formula; space group; case; functional; LDA decomposition energy (compound minus competing-phase mixture) [meV/atom]
orthorhombic Ac₃Au₂Si₂; Immm, orthorhombic; compare: mixture; LDA against the same mixture; 20
orthorhombic BeInF₃; Pnma, orthorhombic; compare: mixture; LDA against the same mixture; 25
orthorhombic Si₂(CN₂)N₂; Aea2, orthorhombic; compare: mixture; LDA against the same mixture; 70
tetragonal SmPt₂B₂C; I4/mmm, tetragonal; compare: mixture; LDA against the same mixture; 24
cubic WAl₁₂; Im3̄, cubic; compare: mixture; LDA against the same mixture; -2
tetragonal TiGeSe; P4/nmm, tetragonal; compare: mixture; LDA against the same mixture; -17
hexagonal ZrFeAs; P6̄2m, hexagonal; compare: mixture; LDA against the same mixture; 14
LiTh4Sb2Te3; R-3m; compare: mixture; LDA against the same mixture; 43